Computed values

[r²SCAN] CaAcCu4 in Immm, (011) surface: surface energy = 0.87 J/m²